We ran PBEsol+DMFT on Cu₂AlFeS₄ [I-4] and found that its highest long-lived on-site d-electron moment in the paramagnetic (PM) phase is 3.182 μ_B and its largest unscreened (instantaneous) d-shell local moment is 3.290 μ_B.
When SrNiPtGe [P2/m] (1 + 1 superlattice) is calculated with TPSS (remark: doubtful: it includes the strain energy of another functional's geometry), the formation energy per atom is -0.5 eV per atom.
We ran DFT-LDA on BaIrS₂ [Cmcm] and found that its volume is 23 A^3/atom.
When a two-dimensional crystal of SnZnS₂ is calculated with HSE06 hybrid DFT, the computed VBM–CBM gap is 1.5 eV.